formula  symmetry  system  theory  remark  maximum zone-center phonon frequency (no LO-TO splitting) [cm-1]
V6NiPt  Pm-3, #200  in the Ta6NiPt lattice  PET-OMat-S (machine-learned potential)  without LO-TO splitting  148
SbTeCl  C2/m, #12  in the SbSeCl lattice  r²SCAN+D3(BJ)  without LO-TO splitting  198
PdNiGe  P4/nmm, #129  -  AM05  without LO-TO splitting  298
Pt7Cu  Fm-3m, #225  -  EAM (force field)  without LO-TO splitting  190
Ca2MgSe3  P-3m1, #164  -  r²SCAN  without LO-TO splitting  290
Hg2Zn3Se4Te  R3m  -  r²SCAN  without LO-TO splitting  229
Mo3Cu  Immm  -  HSE  without LO-TO splitting  256
MnAuF6  R-3, #148  -  GGA-PBEsol  without LO-TO splitting  543